Computed values

SevenNet-l3i5 (machine-learned potential) predicts that CrRu₂Pb [R3̄m] (lattice parameters set to CrRu₂Sn values) has a highest zone-centre vibration of the computed cell of 198.2 cm⁻¹.
r²SCAN gives RbTl2CO3F [P21/m] a highest zone-centre vibration of the computed cell of 1417 cm⁻¹.
r²SCAN gives Ga₃AlInBi₃Sb₂ [P1] a highest zone-centre vibration of the computed cell of 290.2 cm⁻¹ and an energy of mixing from Ga3Al2Bi3Sb2 and Ga3In2Bi3Sb2 in the C2 structure of 0.969 meV/atom.
HSE06 gives Sr₂PbO₄ (strontium orthoplumbate) [Pbam] a highest zone-centre vibration of the computed cell of 553.2 cm⁻¹.